C₈H₅ClN₄ (P1̄) / HSE06+D3(BJ) / average electron effective mass: 2.07 m_e
C₂H₆Cd (P2₁/c) / r²SCAN+D3(BJ) / average electron effective mass: 0.76 m_e
Na₂Bi₂O₂SSe (Cmm2), ordered variant in Cmm2 / r2SCAN meta-GGA / average electron effective mass: 0.26 m_e
ordered CBr₀.₅I₀.₅ (C2/c) / rev-vdW-DF2 / average electron effective mass: 0.49 m_e